When the (001) face of lithium calcium niobium oxide (Li2CaNb4O8) [P2/m] is calculated with r2SCAN (remark: may be polar), the specific surface energy is 2.1 J/m2.
We ran r2SCAN+rVV10 on the (110) face of chalcopyrite silver aluminum ditelluride and found that its specific surface energy is 0.4 J/m2.
When the (331) face of scandium magnesium oxide (Sc2Mg2O) [Fd-3m] is calculated with r2SCAN+rVV10, the specific surface energy is 1.2 J/m2.
We ran PBEsol on the (010) face of B1 C1 Mo1 Sc1 [Cmcm] and found that its specific surface energy is 1.9 J/m2.
When the (110) face of cesium rubidium iron fluoride (Cs2RbFeF6) [Fm-3m] is calculated with r2SCAN+U, the specific surface energy is 0.3 J/m2.
We ran r2SCAN on the (10-10) surface of CsSnBi [P63mc] and found that its specific surface energy is 0.3 J/m2.
When the (10-13) surface of NaNbTe2 [P63/mmc] is calculated with r2SCAN+rVV10 (remark: perhaps lowered by a distortion), the specific surface energy is 0.5 J/m2.
When the (110) face of thallium indium selenide [Fd-3m] is calculated with r2SCAN, the specific surface energy is 0.2 J/m2.
When the (011) face of Lu-Zr-Cd-Tl compound LuZrCdTl5 [Pmmm] is calculated with r2SCAN, the specific surface energy is 0.7 J/m2.
When the (101) surface of Ag2GaAlSe4 [I-4] is calculated with r2SCAN+rVV10, the specific surface energy is 0.5 J/m2.
When the (10-12) surface of GeBrCl [P3m1] is calculated with r2SCAN, the specific surface energy is 0.0 J/m2.
When the (100) surface of LaSiP2F [Pca21] is calculated with r2SCAN, the specific surface energy is 0.7 J/m2.
We ran r2SCAN+rVV10 on the (211) face of As1 Au4 Ba8 P3 [Pm-3m] and found that its specific surface energy is 0.7 J/m2.
We ran r2SCAN+rVV10 on the (041) face of Ba-Pt-Zn compound BaPt3Zn2 [Cmmm] and found that its specific surface energy is 1.3 J/m2.
When the (11-23) face of As1 Ga1 Mg1 Se4 Zn3 [R3m] is calculated with r2SCAN, the specific surface energy is 0.6 J/m2.
When the (111) face of scandium vanadium oxide (ScV3O9) [C2/c] is calculated with r2SCAN+rVV10 (remark: perhaps lowered by a distortion), the specific surface energy is 0.7 J/m2.